Computed values

Crystal  Space group  Case  experiment  Method  Result
manganese(II) telluride  P4/nmm  -  MnTe (hexagonal, P63/mmc): formation enthalpy -109.2 kJ/mol (298 K)  r2SCAN+rVV10  formation enthalpy -0.6 eV atom⁻¹
YPaIr  Pnma  (210) surface plane  -  DFT (r2SCAN)  γ_surf 1.4 J/m2
Sn3Se7  C2/m  -  -  PET-MAD, harmonic, on a structure that the potential relaxed and DFT didn't  minimum optical mode frequency at Γ from a machine-learning force field (MLFF, imaginary modes negative) 24 cm⁻¹; ML-potential frequency of the top Gamma-point phonon excluding the LO shift 284 cm⁻¹; MLIP-predicted frequency of the softest cell-doubling mode (negative for an unstable mode) -2 cm⁻¹; maximum phonon frequency (machine-learning potential) 285 cm⁻¹
dichromium nitride  P-31m  double counting: following, bands: pbesol, kelvin: 600  -  PBEsol+DMFT at 600 K  DMFT magnetic-ion character of the band-edge states (lesser of the two edge values, 0 if there is no gap or a broad band defines it) 0.00 %
CuZr2N3  P-6m2  -  -  DFT (r2SCAN)  density 5.96 g/cc; E_hull (compound itself excluded from the hull) 119 meV/atom; atomisation energy per atom 6.23 eV atom⁻¹
CoNi2Cu2  R-3m  -  -  DFT (r2SCAN)  rigidity modulus 79 GPa; Young's modulus of elasticity 209 GPa
BaZnW2Te6  P-1  -  -  DFT (r2SCAN)  density 6.96 g/cc; E_hull (compound itself excluded from the hull) 65 meV/atom; atomisation energy per atom 3.85 eV atom⁻¹; electronic density of states at the Fermi level N(EF) 0.15 per eV per atom
CoTi2Te5  C2/m  -  -  r2SCAN+rVV10  volume 26 Å3/atom
AuHgAs  Imma  -  -  r2SCAN+rVV10  total magnetic moment per atom 0.0 μB per atom
Cu2IrO4  P4122  -  -  DFT (r2SCAN)  density 8.43 g/cc; E_hull (compound itself excluded from the hull) 136 meV/atom; atomisation energy per atom 4.46 eV atom⁻¹; electronic density of states at the Fermi level N(EF) 0.38 per eV per atom
KLiLa5MoTc4O18  P21  -  -  hybrid DFT (HSE06)  volume 13 Å3/atom
RbAg2F4  P2_1/m  (101) surface plane  -  DFT (r2SCAN)  vacuum work function 5.2 eV
ZnSn2Sb2  C2/m  -  -  r2SCAN+rVV10  calculated band gap Eg 0.0 eV
GeSi2Te5  Pc  -  -  r2SCAN+rVV10  calculated band gap Eg 0.0 eV
Mo3BN5  P1  -  -  DFT (r2SCAN)  formation enthalpy -0.7 eV atom⁻¹
Co3MnN4  P-43m  -  -  DFT (r2SCAN)  formation enthalpy 0.0 eV atom⁻¹
TiNiSi-type MnNiGe  -  -  -  DFT (r2SCAN)  volume 13 Å3/atom
ScZr4Ti3Fe16  R3m  -  -  r2SCAN+DMFT at 600 K with a fixed double counting, paramagnetic  energy gap from paramagnetic DMFT 0.0 eV; maximum DMFT instantaneous local moment √⟨m_z²⟩ 1.97 μB; largest PM-state long-lived site magnetic moment along one axis calculated with DMFT 0.81 μB
V3O5  P21/c  -  V3O5 (semiconducting low-temperature phase, P2/c): optical gap 0.62 eV (single crystal, 296 K, direct-transition plot, approximate, reflectance)  r2SCAN+U  calculated lowest direct bandgap 0.46 eV
iron trigallide  P2/c  -  -  DFT (r2SCAN)  total magnetic moment per atom 0.0 μB per atom
Ag2BiSnO6  C2  -  -  DFT (r2SCAN)  density 7.06 g/cc; E_hull (compound itself excluded from the hull) 184 meV/atom; atomisation energy per atom 3.61 eV atom⁻¹
tulameenite (FePt2Cu)  -  -  -  DFT (r2SCAN)  total magnetic moment per atom 1.0 μB per atom
HfTi2O5  P2_1/c  -  -  hybrid DFT (HSE06)  formation enthalpy -3.2 eV atom⁻¹
HfFeRh2  Fm-3m  -  -  DFT (r2SCAN)  density 12.03 g/cc; E_hull (compound itself excluded from the hull) 127 meV/atom; atomisation energy per atom 6.03 eV atom⁻¹; electronic density of states at the Fermi level N(EF) 1.03 per eV per atom
Ac2NiMnO6  Fm-3m  -  -  r2SCAN+U  volume 12 Å3/atom
SrSiN2  P2_1/c  -  -  derived from diffusion Monte Carlo on cohesion (with LDA's fixed nodes) and from the RPA on formation and cohesion (on r2SCAN's orbitals)  RPA underbinding in the cohesive energy 0.20 eV atom⁻¹
cubic perovskite sodium antimonate  -  -  -  DFT (r2SCAN)  total magnetic moment per atom 0.0 μB per atom
Co2FeRuS5  I-4  -  -  r2SCAN+rVV10  formation enthalpy -0.5 eV atom⁻¹
AlTiS3  C2/m  -  -  r2SCAN+rVV10  total magnetic moment per atom 0.0 μB per atom
Sc3Ti2Co2Pd13  P4/mmm  double counting: fixed, bands: r2scan, kelvin: 600  -  r2SCAN+DMFT at 600 K with a fixed double counting  DMFT magnetic-ion character of the band-edge states (lesser of the two edge values, 0 if there is no gap or a broad band defines it) 0.00 %
K3DyF6  P21/c  -  -  DFT (r2SCAN)  rigidity modulus 14 GPa; Young's modulus of elasticity 37 GPa
Mn2Fe8O5(PO4)5  C2/c  -  -  hybrid DFT (HSE06)  HSE06-calculated average altermagnetic (AM) splitting of opposite-spin bands 0.249 eV